First-principles data

hexafluoroacetylacetone (enol) adsorbed on Ge(100)-(2×1), with one Cl on each dimer atom (adsorbed as the whole molecule, 0.78 per square nanometre) was studied in ωB97M-V//r2SCAN+rVV10 (remark: not checked against measurements), where its E_slab+ads − E_slab − E_ads,free equals -0.42 eV.

Within RPBE, C2H4 adsorbed on the clean C54 TiSi2(001) surface (adsorbed as the whole molecule, 0.64 per square nanometre) (remark: not checked against measurements; the thin slab distorts; the surface is metastable, as it has a lower form) is found to have an E_slab+ads − E_slab − E_ads,free of -0.77 eV.